DFT results

| compound | space group | case | method | remark | result | experiment |
|---|---|---|---|---|---|---|
| GaAgTe$_2$(101) surface | I$\bar{4}$2d, No. 122 | outermost layer Te, subsurface Ga, from the bulk band edges | r2SCAN+rVV10 | - | electron affinity 4.39 eV | - |
| CuHg2GaSe4 | I-4 | - | r2SCAN+rVV10 | - | energy of formation -0.40 eV/atom | - |
| ZnHf$_3$N(130) surface | Cmcm, No. 63 | outermost layer Zn, subsurface 3 Hf | r2SCAN meta-GGA | - | outer atoms move out from slab middle (Zn) 0.02 Å | - |
| La2O2(CN2) | P-3m1 | (10-10) surface, ending in half a plane of CN2 over LaO | r2SCAN meta-GGA | - | computed gap at face 3.05 eV | - |
| AlN | P42/mnm | (110) surface, ending in half a plane of Al2N2 over AlN, from the bulk band edges | r2SCAN meta-GGA | - | electron affinity 1.66 eV | AlN (P63mc): electron affinity = 1.9 eV |
| monoclinic ZrO$_2$ | - | sodium hopping between interstitial positions, singly positive | HSE06 hybrid DFT | this method missed its lab check | migration barrier (within the (-1 0 2) plane) 2.40 eV | - |
| monoclinic HfO$_2$ | P2$_1$/c, No. 14 | hydrogen interstitial adjacent to a sulfur dopant on an oxygen site | HSE06 hybrid DFT | S_O–H_i(+7) is lower with its parts further apart; S_O–H_i(+7) may not be converged; a level of S_O–H_i may be missing | metastable transition level above valence band (+7/+6) 1.39 eV; metastable transition level below conduction band (+7/+6) 4.29 eV | - |
| scheelite ZrGeO$_4$ | - | aluminum dopant on a zirconium site | r2SCAN with HSE06 band edges | further charges may be stable | transition level above valence band (+3/-1) 1.16 eV; transition level below conduction band (+3/-1) 4.61 eV | - |
| MnCoNiTe$_3$ | P2$_1$/m, No. 11 | - | r2SCAN+rVV10 | - | exfoliation energy 23.5 meV/Å²; exfoliation energy 79 meV/atom; layer states at Fermi level 0.29 per eV per atom; layer work function 4.82 eV; layer net moment 0.99 μB per formula unit | - |
| CuAl$_{0.1}$In$_{0.9}$Te$_2$ | I$\bar{4}$2d, No. 122 | random alloy | HSE06 hybrid DFT | - | computed band gap with spin-orbit coupling 0.95 eV; computed gap bowing 0.23 eV | - |
| TiGeO$_4$ | P2$_1$/c, No. 14 | fluorine dopant on an oxygen site, 4e site, x = 0.16, y = 0.19, z = 0.36, in the growth limit that most favours the defect | r2SCAN with HSE06 band edges | further charges may be stable | formation energy with Fermi level at valence band top (charge +1) -2.36 eV; formation energy with Fermi level at valence band top (charge 0) 0.56 eV | - |
| diamond cubic Si | Fd$\bar{3}$m, No. 227 | single vacancy adjacent to bismuth at a substitutional site | r2SCAN meta-GGA | - | binding energy (positive if they attract) (Bi_Si(+1) + v_Si(0) → Bi_Si–v_Si(+1)) 1.55 eV; binding energy (positive if they attract) (Bi_Si(+1) + v_Si(-1) → Bi_Si–v_Si(0)) 1.97 eV | - |
| Cd$_2$BiAg$_3$O$_6$(110) surface | C2/m, No. 12 | outermost layer half a layer of Ag, subsurface O | r2SCAN meta-GGA | - | outer atoms move out from slab middle (Ag) -1.09 Å | - |
| MgO | - | Al migration by the vacancy mechanism, rock-salt, on Mg's site, paired with a vacancy of Mg, charge -1 | RPA+ on r2SCAN's orbitals | this method missed its lab check | migration barrier (in all three dimensions) 2.23 eV | - |
| Nb$_2$Ga$_{0.75}$Sn$_{0.25}$C | P6$_3$/mmc, No. 194 | random alloy | r2SCAN meta-GGA | - | mean nearest neighbour distances (Nb–Ga) 2.86 Å; mean nearest neighbour distances (Nb–Sn) 2.89 Å; mean nearest neighbour distances (Ga–Ga) 3.13 Å; mean nearest neighbour distances (Ga–Sn) 3.19 Å; mean nearest neighbour distances (Sn–Sn) 3.24 Å | - |
| ScSb$_3$Te$_6$ | R$\bar{3}$m, No. 166 | missing scandium atom | r2SCAN+rVV10 with HSE06 band edges | - | emission width at 300 K (hole capture at charge 0) 0.27 eV | - |